DFT results

Crystal	Symmetry	Case	Functional	Remark	Result
hafnium selenide HfSe2	-	free-standing 2D crystal	DFT (LDA)	-	reciprocal of the direction-averaged inverse hole effective mass 0.153 m_0
Sn2BiTaO6	R-3	on the lattice of Pb2BiTaO6	DFT (LDA)	-	reciprocal of the direction-averaged inverse hole effective mass 0.517 m_0
hafnium zirconium titanium oxide HfZrTi2O8	No. 21	(001) in-plane biaxial strain of +1.5%	PW91	doubtful	reciprocal of the direction-averaged inverse hole effective mass 3.008 m_0
SnGeS2	No. 31	-	TPSS	-	reciprocal of the direction-averaged inverse hole effective mass 0.376 m_0
CSi11	No. 5	-	r2SCAN+rVV10	-	reciprocal of the direction-averaged inverse hole effective mass 0.246 m_0
3R-CuRhO2	-	applied [0001]–[1-100] shear of +2.25%	DFT-PBEsol	doubtful	reciprocal of the direction-averaged inverse hole effective mass 1.959 m_0
ScSbSe2Te	R3m	-	DFT (LDA)	-	reciprocal of the direction-averaged inverse hole effective mass 0.696 m_0; Hill-averaged shear modulus G_H 23.45 GPa; polycrystalline Young's modulus (Hill) 58.73 GPa; single-crystal elastic constant C11 89.09 GPa; single-crystal elastic constant C12 29.64 GPa
beta-Zn2P2O7	-	under 3 GPa	DFT (r2SCAN)	-	reciprocal of the direction-averaged inverse hole effective mass 1.335 m_0
Ba2SrTi3O9	Cmmm	at 8 GPa	DFT-PBE	doubtful	reciprocal of the direction-averaged inverse hole effective mass 1.158 m_0
ScPbAsI2	P-6m2	-	rVV10	-	reciprocal of the direction-averaged inverse hole effective mass 0.718 m_0
indium aluminum nitride In2AlN3	No. 36	(100) in-plane biaxial strain of -2.4%	DFT-PBE	-	reciprocal of the direction-averaged inverse hole effective mass 0.354 m_0; energy difference ΔE with respect to the unstrained lattice 13.20 meV/atom; mean in-plane stress σ_∥ (positive = tensile) -6.268 GPa
GeSi3O8	No. 143	under 1.5 GPa	r2SCAN+D3(BJ)	-	reciprocal of the direction-averaged inverse hole effective mass 1.929 m_0